* clean Si-Co-Si trilayer-terminated CoSi2(111), surface Co atom (bonded to 7 Si, and to O of the adsorbate; 0.7 Å below the adsorbate-free surface's top heavy atom) beside intact adsorbed HCHO, adsorbed at a surface density of 0.91 × 10¹⁴ per cm²: RPBE ΔSCF on r²SCAN+rVV10 geometries (remark: its lab check passed, but had no case like this) Co 2p3/2 relative binding energy (substrate line set to zero) -0.39 eV